First-principles data

formula; symmetry; method; average of the 14 shortest interatomic distances from the K site [Å]
K2SnZn2Te4; C2/m; HSE06; 3.986